Crystal	Space group	System	Functional	Remark	Result
YAG (yttrium aluminium garnet)	-	Cl incorporated on the O sublattice (Cl$_\text{O}$), with the pure elements as reservoirs	rev-vdW-DF2 with HSE06 band edges	not converged with the cell's size; not checked against measurements	formation energy ΔE$_f$ with the Fermi level at the center of the bandgap 3.80 eV; favoured charge state with the Fermi energy at the middle of the band gap 1 e
HfZrO4	Cmmm	interstitial Ta, with the pure elements as reservoirs	rev-vdW-DF2 with HSE06 band edges	a lower state may be missing; an unsure finite-size correction; not checked against measurements	formation energy ΔE$_f$ with the Fermi level at the center of the bandgap -0.35 eV; favoured charge state with the Fermi energy at the middle of the band gap 5 e
tetragonal GeSi$_3$	P$\bar{4}$m2, No. 115	Nb incorporated on the Ge sublattice (Nb$_\text{Ge}$), an ordered alloy, with the pure elements as reservoirs	r2SCAN with HSE06 band edges	not checked against measurements	formation energy ΔE$_f$ with the Fermi level at the center of the bandgap 3.05 eV; favoured charge state with the Fermi energy at the middle of the band gap 0.00 e
4H-carborundum	P6$_3$mc, No. 186	Bi incorporated on the C sublattice (Bi$_\text{C}$), on the 2b site with 4 Si neighbours at a mean 1.88 Å, with the pure elements as reservoirs	rev-vdW-DF2 with HSE06 band edges	not converged with the cell's size; not checked against measurements	formation energy ΔE$_f$ with the Fermi level at the center of the bandgap 8.67 eV; favoured charge state with the Fermi energy at the middle of the band gap 1 e
ferroelectric orthorhombic zirconium(IV) oxide	-	Cl interstitial (Cl$_\text{i}$), with the pure elements as reservoirs	HSE06	a lower state may be missing; the guest may have taken a host atom's site; not checked against measurements	formation energy ΔE$_f$ with the Fermi level at the center of the bandgap 3.90 eV; favoured charge state with the Fermi energy at the middle of the band gap -1 e; formation energy in the +1 charge state with the Fermi level at the valence band maximum 2.22 eV; formation energy in the -1 charge state with the Fermi level at the valence band maximum 6.66 eV; formation energy in the -2 charge state with the Fermi level at the valence band maximum 11.59 eV
B-ditantalum pentoxide	C2/c, No. 15	C interstitial (C$_\text{i}$), with the pure elements as reservoirs	r2SCAN with HSE06 band edges	a lower state may be missing; not checked against measurements	formation energy ΔE$_f$ with the Fermi level at the center of the bandgap 0.56 eV; favoured charge state with the Fermi energy at the middle of the band gap 4 e
monoclinic HfO2	P21/c	Pd on Hf's site, with the pure elements as reservoirs	rev-vdW-DF2 with HSE06 band edges	not checked against measurements	formation energy ΔE$_f$ with the Fermi level at the center of the bandgap 10.11 eV; favoured charge state with the Fermi energy at the middle of the band gap -2 e
tungstenite (tungsten(IV) sulfide)	P6$_3$/mmc, No. 194	Zn incorporated on the W sublattice (Zn$_\text{W}$), with the pure elements as reservoirs	HSE06	a lower state may be missing; a hybrid suits this metal reservoir poorly; not checked against measurements	formation energy ΔE$_f$ with the Fermi level at the center of the bandgap 4.86 eV; favoured charge state with the Fermi energy at the middle of the band gap -1 e; formation energy in the -1 charge state with the Fermi level at the valence band maximum 5.66 eV; formation energy in the -2 charge state with the Fermi level at the valence band maximum 6.75 eV
molybdenite (moly disulfide)	P6$_3$/mmc, No. 194	Se incorporated on the S sublattice (Se$_\text{S}$), with the pure elements as reservoirs	rev-vdW-DF2 with HSE06 band edges	not checked against measurements	formation energy ΔE$_f$ with the Fermi level at the center of the bandgap 0.39 eV; favoured charge state with the Fermi energy at the middle of the band gap 0.00 e
rhombohedral barium metatitanate	-	Al incorporated on the Ti sublattice (Al$_\text{Ti}$), with the pure elements as reservoirs	HSE06	a hybrid suits this metal reservoir poorly; not checked against measurements	formation energy ΔE$_f$ with the Fermi level at the center of the bandgap 2.51 eV; favoured charge state with the Fermi energy at the middle of the band gap -1 e; formation energy in the +1 charge state with the Fermi level at the valence band maximum 2.71 eV; formation energy in the -1 charge state with the Fermi level at the valence band maximum 4.66 eV
β-trisilicon tetranitride	-	vanadium incorporated on the Si sublattice, with the pure elements as reservoirs	rev-vdW-DF2 with HSE06 band edges	not checked against measurements	formation energy ΔE$_f$ with the Fermi level at the center of the bandgap 1.91 eV; favoured charge state with the Fermi energy at the middle of the band gap 0.00 e
alpha-quartz germanium(IV) oxide	-	In incorporated on the Ge sublattice (In$_\text{Ge}$), with the pure elements as reservoirs	HSE06	not checked against measurements	formation energy ΔE$_f$ with the Fermi level at the center of the bandgap 2.86 eV; favoured charge state with the Fermi energy at the middle of the band gap -1 e; formation energy in the -1 charge state with the Fermi level at the valence band maximum 5.79 eV
wurtzite cadmium monosulfide	P6$_3$mc, No. 186	Sb incorporated on the Cd sublattice (Sb$_\text{Cd}$), with the pure elements as reservoirs	r2SCAN+rVV10 with HSE06 band edges	not checked against measurements	formation energy ΔE$_f$ with the Fermi level at the center of the bandgap 1.92 eV; favoured charge state with the Fermi energy at the middle of the band gap 1 e
zinc-blende GeSi	-	Rh incorporated on the Ge sublattice (Rh$_\text{Ge}$), with the pure elements as reservoirs	rev-vdW-DF2 with HSE06 band edges	not checked against measurements	formation energy ΔE$_f$ with the Fermi level at the center of the bandgap 0.36 eV; favoured charge state with the Fermi energy at the middle of the band gap 0.00 e
rhombohedral IGZO (ZnInGaO$_4$)	R3m, No. 160	Bi incorporated on the Zn sublattice (Bi$_\text{Zn}$), with the pure elements as reservoirs	r2SCAN with HSE06 band edges	not checked against measurements	formation energy ΔE$_f$ with the Fermi level at the center of the bandgap 1.22 eV; favoured charge state with the Fermi energy at the middle of the band gap 1 e
anatase (titanium(IV) oxide)	-	C incorporated on the O sublattice (C$_\text{O}$), with the pure elements as reservoirs	r2SCAN with HSE06 band edges	an unsure finite-size correction; not checked against measurements	formation energy ΔE$_f$ with the Fermi level at the center of the bandgap -0.01 eV; favoured charge state with the Fermi energy at the middle of the band gap 6 e
rhombohedral diantimony tritelluride	-	Mg incorporated on the Sb sublattice (Mg$_\text{Sb}$), with the pure elements as reservoirs	rev-vdW-DF2 with HSE06 band edges	an unsure finite-size correction; not checked against measurements	formation energy ΔE$_f$ with the Fermi level at the center of the bandgap -1.61 eV; favoured charge state with the Fermi energy at the middle of the band gap -1 e
C	Fd-3m	interstitial Ti, with the pure elements as reservoirs	r2SCAN with HSE06 band edges	a lower state may be missing; not converged with the cell's size; not checked against measurements	formation energy ΔE$_f$ with the Fermi level at the center of the bandgap 17.10 eV; favoured charge state with the Fermi energy at the middle of the band gap 0.00 e
ferroelectric LiTaO3	R3c	interstitial As, with the pure elements as reservoirs	r2SCAN with HSE06 band edges	a lower state may be missing; the guest may have taken a host atom's site; not checked against measurements	formation energy ΔE$_f$ with the Fermi level at the center of the bandgap 1.50 eV; favoured charge state with the Fermi energy at the middle of the band gap 3 e
rhombohedral lead zirconate titanate 50/50 (Pb$_2$ZrTiO$_6$)	R3m, No. 160	N incorporated on the O sublattice (N$_\text{O}$), on the 9b site with 1 Zr + 1 Ti + 1 Pb neighbours at a mean 2.19 Å, with the pure elements as reservoirs	rev-vdW-DF2 with HSE06 band edges	not checked against measurements	formation energy ΔE$_f$ with the Fermi level at the center of the bandgap 4.09 eV; favoured charge state with the Fermi energy at the middle of the band gap -1 e
zinc-blende ZnSe	F-43m	Cu on Zn's site, with the pure elements as reservoirs	rev-vdW-DF2 with HSE06 band edges	not checked against measurements	formation energy ΔE$_f$ with the Fermi level at the center of the bandgap 1.33 eV; favoured charge state with the Fermi energy at the middle of the band gap -1 e
zinc-blende AlAs	F-43m	Cd on Al's site, with the pure elements as reservoirs	rev-vdW-DF2 with HSE06 band edges	not checked against measurements	formation energy ΔE$_f$ with the Fermi level at the center of the bandgap 1.41 eV; favoured charge state with the Fermi energy at the middle of the band gap -1 e
gallium monoarsenide (GaAs)	-	Si incorporated on the Ga sublattice (Si$_\text{Ga}$), with the pure elements as reservoirs	r2SCAN with HSE06 band edges	not checked against measurements	formation energy ΔE$_f$ with the Fermi level at the center of the bandgap 1.01 eV; favoured charge state with the Fermi energy at the middle of the band gap 1 e
In3AlAs4	P-43m	La on In's site, an ordered alloy, with the pure elements as reservoirs	HSE06	a hybrid suits this metal reservoir poorly; not checked against measurements	formation energy ΔE$_f$ with the Fermi level at the center of the bandgap -0.80 eV; favoured charge state with the Fermi energy at the middle of the band gap 0.00 e; formation energy in the 0 charge state with the Fermi level at the valence band maximum -0.80 eV